First-principles data

Within r²SCAN, MoNi2Pt6 (C2/m, monoclinic) is found to have a Mo 4d contribution to N(E_F) in states per eV per Mo atom of 0.90, a Ni 3d contribution to N(E_F) in states per eV per Ni atom of 0.91 and a Pt 5d contribution to N(E_F) in states per eV per Pt atom of 0.75. Ti4Rh3Pd2 (C2/m, monoclinic) was studied in r²SCAN, where its NN Ti–Rh separation equals 2.45 Å and its NN Ti–Pd separation equals 2.64 Å.